## Hf2Si2O5N2 in the amorphous state, reaction Hf-O + H2O → Hf-OH + H-O of one molecule with one Hf-O bond, reaction product for a single bond of length 2.21 Å selected for low TS energy, target Hf bound to 6 O, departing O bound to 3 Hf at 99° and 137° from the bond
r2SCAN+rVV10 results
remark: a learned potential made the glass; other bonds change too; the attacked bond doesn't fully break
Bader charge of the attacked Hf: 2.65 e
Bader charge of the leaving O: -1.32 e
Bader charge of the molecule's O: -1.34 e
Bader charge of the transferred H: 0.63 e

## orthorhombic platinum silicide (Pnma), (101) slab, outer planes as cut: Si/Si/Pt/Pt at depths of 0.0/0.7/0.8/0.9 Å, axes: 5.7 × 3.6 × 6.0 Å
rev-vdW-DF2 results
remark: not checked against measurements
work function: 5.18 eV
measured: PtSi (Pnma): work function = 5.4 eV (approximate mid-value of reported values)

## the reaction BHOC(CH3)(CHC(CH3)(O))* → BOC(CH3)(CHC(CH3)(O))* + H* on Rh(211)
harmonic transition-state theory on rev-vdW-DF2 results
remark: this method missed its lab check on barriers; a bond is so stretched that an adsorbate may be little more than its pieces
log10 of the forward rate constant in s⁻¹ (200 °C): 12.8
log10 of the forward rate constant in s⁻¹ (300 °C): 12.8
log10 of the forward rate constant in s⁻¹ (400 °C): 12.8

## Ge (Fd-3m) with Sn on 1.56% of the Ge sites (6.8×10²⁰ cm⁻³), periodic array of neutral dopants, at the undoped r2SCAN lattice, no spin-orbit coupling, conduction band edge taken at L
HSE06 on r2SCAN geometries results
remark: not checked against measurements
shift on doping of the lowest level into which the conduction band edge splits: -0.003 eV
spectral weight of the lowest level into which the conduction band edge splits: 74 %
shift on doping of the second-lowest level into which the conduction band edge splits: 0.139 eV
spectral weight of the second-lowest level into which the conduction band edge splits: 17 %

## cubic tungsten (Pm-3n), F interstitial migration
PBEsol on rescaled r2SCAN geometries results
remark: not checked against measurements
migration barrier for diffusion in three dimensions (without zero-point energy): 0.62 eV
migration barrier for diffusion in three dimensions (with zero-point energy from r2SCAN): 0.61 eV

## monolayer Ga2S3 in the α-In2Se3 structure, biaxial strain of +4%, optimized from a polar starting geometry, lower metal four-coordinate and upper metal six-coordinate
r2SCAN+rVV10 results
remark: not checked against measurements
computed band gap: 1.85 eV

## a free-standing (112) film of 16 cation layers cut from tetragonal (P42/nmc) ZrO2, indexed on a 3.6 × 3.6 × 5.2 Å cell, bare
r2SCAN on r2SCAN+rVV10 geometries results
remark: not checked against measurements
surface energy (mean of both faces): 1.65 J/m2
energy relative to the bulk monoclinic (P21/c) phase: 318.3 meV per cation
energy of the crystal that it was cut from relative to the bulk monoclinic (P21/c) phase: 79.8 meV per cation
magnitude of the difference between its faces' vacuum levels: 0.01 eV

## low-density non-crystalline InGaZnO4 (mass density 5.24 g/cm³), O atom (bonded to 1 In, 1 Ga and 1 Zn; 2.47 Å from the defect) at interstitial H (charge +1; as a hydroxyl; nearest metals Ga at 2.3 Å, Zn at 2.6 Å, In at 2.6 Å, Zn at 3.1 Å and Zn at 3.4 Å)
HSE06 on r2SCAN geometries results
remark: such values missed their lab check; a learned potential made the glass
quadrupole coupling C_Q of ¹⁷O: 4.87 MHz

## gaseous RhMe(CO)4, name: tetracarbonyl(methyl)rhodium
ωB97M-V//ωB97X-D3(BJ) results
remark: not checked against measurements
vertical ionization energy: 8.67 eV
adiabatic ionization energy: 7.65 eV

## Rh4Pb5 (Fmmm), r2SCAN structure, axes a < b < c
LAK + Boltzmann transport with a constant relaxation time results
remark: the same calculation in r2SCAN missed its lab check on Hall coefficients for a constant mean free path; a component's sign depends on the scattering that is assumed
ordinary weak-field Hall coefficient at 295 K (negative if electron-like) (field along a): -0.046 ×10⁻¹⁰ m³/C
ordinary weak-field Hall coefficient at 295 K (negative if electron-like) (field along b): 1.70 ×10⁻¹⁰ m³/C
ordinary weak-field Hall coefficient at 295 K (negative if electron-like) (field along c): 2.61 ×10⁻¹⁰ m³/C
ordinary weak-field Hall coefficient at 295 K (negative if electron-like) (averaged over directions): 1.42 ×10⁻¹⁰ m³/C

## P21/c monoclinic phase of HfO2 with Si dopants occupying 6.25% of cation sites, Hf30Si2O64 SQS supercell, one configuration, matched to the polar phase's (111) plane at 0% biaxial strain, own lowest-energy orientation
LDA results
remark: not checked against measurements; the monoclinic phase is strongly distorted
energy relative to the polar Pca21 film: 22.2 meV per formula unit

## gaseous TaCl(NH2)⁻, triplet, anion of: amidochlorotantalum
ωB97X-D3(BJ) results
remark: a ground state's spin is unsure
Ta-Cl distance: 2.388 Å
Ta-N distance: 2.014 Å
Cl-Ta-N angle: 169 degrees

## B2 MgRh
RPBE + Boltzmann transport with electron-phonon scattering results
remark: the same calculation in r2SCAN missed its lab check on Hall coefficients for a constant mean free path
ordinary weak-field Hall coefficient at 295 K (negative if electron-like): 1.12 ×10⁻¹⁰ m³/C
phonon-limited Hall mobility at 295 K: 22 cm²/(V s)

## perovskite (CaTiO3)_8 containing 4 substitutional Hf at Ti positions, SG P1, 1 SQS cell, unstressed, pc axes a ≤ b ≤ c
r2SCAN+rVV10 results
remark: not checked against measurements; the cell is polar, so this may be a frozen ferroelectric's response; includes local shifts around the defects
ionic polarization from formal charges: 7.4 μC/cm²

## SiO2(101) (α-cristobalite, 4.9 single silanols/nm²), loss peak (mostly the O-H stretch of OH bonded to Hf and Si) in the infrared difference spectrum (after less before, reacting groups only, field normal to the surface, 20 cm-1 line width) of the step Hf-O-H* + SiCl4 → Hf-O-SiCl3* + HCl (earlier: HfCl4 binds at O-H and loses Cl as HCl, then H2O replaces the grafted group's Cl with OH, releasing HCl (three times)), 1.6 nm² supercell
r2SCAN+rVV10 results
remark: not checked against measurements; the product may have lower forms
infrared intensity lost (per cell, as that of one line of the same height): 10 km/mol

## hydrogen-terminated silicon (111) with one Si-H bond per top-layer atom, etch step (*Si)GeH2Cl → *SiH + GeHCl(g) (GeHCl leaving), 1.15 nm² supercell
HSE06-D3(BJ)//r2SCAN+rVV10 with a ωB97M-V cluster correction results
remark: r2SCAN+rVV10 missed its lab check on barriers; a lower path may exist; the products lie above the transition state; the saddle covers only part of the step
activation barrier: 1.59 eV
overall barrier (largest rise from any state to a later one, desorption included): 1.59 eV

## amorphous indium zinc oxide with an atomic In:Zn ratio of 1:5, In atom (neighbours O at 2.06, 2.11, 2.19 and 2.19 Å; nearest metal Zn at 2.68 Å; 2.32 Å from the defect) with the most spin in its sphere at an O vacancy (charge +1; the missing O was bonded to 2 In and 2 Zn; nearest metals Zn at 2.0 Å, In at 2.3 Å, Zn at 2.5 Å, In at 2.9 Å and Zn at 3.3 Å)
r²SCAN results
remark: not checked against measurements; a learned potential made the glass; it may ionize in a larger cell; this method's Ga and In couplings were 30 to 70% too small in two measured radicals; the isotropic part lacks core polarization; this form is never the stable one in HSE06
isotropic ¹¹⁵In hyperfine coupling: 1786 MHz
principal ¹¹⁵In hyperfine value (smallest in size): 1756 MHz
principal ¹¹⁵In hyperfine value (middle in size): 1758 MHz
principal ¹¹⁵In hyperfine value (largest in size): 1844 MHz

## Al-substituted 3C-SiC (F-43m) at a doping level of 1.5×10²¹ atoms/cm³ (3.12% of Si lattice positions), periodic dopants in charge state q = 0, undoped lattice parameters from r2SCAN, w/o SOC
r²SCAN results
remark: the same calculation in HSE06 missed its lab check
optical effective mass of the holes: 0.751 m_e
unscreened plasma energy: 1.67 eV

## O on N's site in a stack of amorphous SiO2 between TaN(001) electrodes with 4.0 more O per nm², in the electrode's outer plane at interface 1, at a site bonded to 5 Ta, 8.0×10¹³ per cm²
PBEsol results
remark: one site in one model; not checked against measurements
formation energy at the electrode's Fermi level (against O2 molecules and N2 molecules): -1.64 eV

## 4-formula-unit perovskite SrTiO3 cell containing 1 La and 1 Na in place of Sr atoms, lowest-energy configuration found, zero stress, space group P1, pseudocubic axes a ≤ b ≤ c, single-domain response at 0 K and constant strain
PBEsol results
remark: the same calculation in r2SCAN+rVV10 missed its lab check; a very soft mode makes the permittivity uncertain along one axis; functionals disagree over twofold along one direction; functionals disagree on how polar it is; the soft mode is very sensitive to the pseudopotentials; the cell is polar, so this may be a frozen ferroelectric's response; omits the quantum motion that keeps real SrTiO3 non-polar
lowest principal static permittivity: 181
middle principal static permittivity: 299
highest principal static permittivity: 1050

## Ir (fcc) sigma-9 (221)[1-10] symmetric tilt boundary containing O, preferred segregation site, areal solute density 1/0.89 nm⁻²
r²SCAN results
shortest O-Ir distance from the solute: 2.02 Å
Bader charge of the O solute: -0.82 e
Voronoi volume of the O solute: 14.9 Å³

## vanadium–arsenic neutral-atom pair in isolation, lowest electronic state found, relative to the separated-atom limit
scalar-relativistic PBE0 results
remark: not checked against measurements
interaction energy (1.2 Å apart): 42.15 eV
interaction energy (1.3 Å apart): 26.37 eV
interaction energy (1.4 Å apart): 16.36 eV
interaction energy (1.5 Å apart): 9.867 eV
interaction energy (1.6 Å apart): 5.291 eV
interaction energy (1.8 Å apart): 0.218 eV

## sinoite (disilicon dinitride oxide), defect pair of a vacant N site and an O-on-N antisite, charge -1, spin 1/2, about C1 symmetry, nucleus: Si with 1 O at 1.63 Å and 3 N at 1.71 to 1.73 Å, 5.26 Å from the atom with the most spin
r2SCAN on HSE06 geometries results
remark: the isotropic part lacks core polarization
isotropic ²⁹Si hyperfine coupling a: -29.8 MHz
axial ²⁹Si hyperfine coupling b (A∥ = a + 2b): -2.11 MHz

## amorphous SiO2 with one OH group to six Si (modelled as Si36O75H6), reaction Si-OH + NH3 → Si-NH2 + H2O of one molecule with one Si-OH bond, at one 1.61 Å bond picked as typical, with the attacked Si bonded to 4 O, and the leaving O to 1 H and 1 Si at an angle of 125° to the bond, at the transition state
r2SCAN+rVV10 results
remark: the glass is a bond-switching model
imaginary wavenumber with the rest of the glass held still: 949 cm-1
distance from the attacked Si to the leaving O: 2.08 Å
distance from the attacked Si to the molecule's N: 1.80 Å
distance from the molecule's N to the transferred H: 1.24 Å
distance from the leaving O to the transferred H: 1.26 Å